Calculated properties

| Compound | Case | Functional | C$_Q$(⁴³Ca) [MHz] | N↑ − N↓ in the atom's Voronoi cell [electrons] |
|---|---|---|---|---|
| GaN | calcium-vacancy pair (CaGa–VN), charge +1, spin 1/2, about Cs symmetry, nucleus: Ca with 3 N at 2.21 to 2.25 Å, part of the defect, 3.21 Å from the atom with the most spin | DD-PBE0 on HSE06 geometries | -3.12 | 0.130 |